| crystal | space group | functional | remark | average distance from the Sc site to its 4 nearest neighbors [angstrom] |
|---|---|---|---|---|
| YGaScN3 | Cm, no. 8 | DFT-PBEsol | - | 2.074 |
| Sc2Al3B3N8 | Pm, no. 6 | DFT (r2SCAN) | - | 2.066 |
| Sc2AlGaN4 | Pm, no. 6 | DFT-PBE | - | 2.087 |
| ScGaAl2N4 | Cm, no. 8 | DFT-PBEsol | - | 2.041 |
| YScAl2O6 | I-42m | DFT-PBE | doubtful | 2.188 |
| ScGa3O6 | Cm, no. 8 | DFT-PBE | - | 2.027 |
| ScIn3O6 | Cm | DFT-PBE | - | 2.125 |
| In5ScN6 | Cm, no. 8 | DFT-PBEsol | - | 2.097 |
| AuScO3 | C2/c, no. 15 | DFT-PBE | - | 2.106 |
| LaScAl2O6 | I-42m, no. 121 | DFT-PBEsol | doubtful | 2.165 |
| Sc2AlBN4 | Pm, no. 6 | DFT (r2SCAN) | - | 2.184 |
| ScB3N4 | Pm, no. 6 | rev-vdW-DF2 | - | 2.104 |
| InScAl2N4 | Pm | DFT-PBEsol | - | 2.093 |